Computed values

The point defect Be_C in 4H-silicon carbide (site 2a, first coordination shell 4 × Si, average site–Si distance 1.89 Å) was studied in DD-RSH-CAM, where its nearest-neighbor Be-Si distance (charge state +1) equals 2.10 angstrom, its Be displacement from the ideal lattice site, charge state +1 equals 0.03 angstrom, its nearest-neighbor Be-Si distance (charge state 0) equals 1.99 angstrom, its Be displacement from the ideal lattice site, charge state 0 equals 0.08 angstrom, its nearest-neighbor Be-Si distance (charge state -1) equals 1.97 angstrom and its Be displacement from the ideal lattice site, charge state -1 equals 0.07 angstrom.

Within DD-RSH-CAM, the point defect Be_Ge in ordered Ge0.25Si0.75 (space group P-4m2) (alloy with an ordered atomic arrangement) is found to have a nearest-neighbor Be-Si distance (charge state -1) of 2.19 angstrom and a Be displacement from the ideal lattice site, charge state -1 of 0.02 angstrom.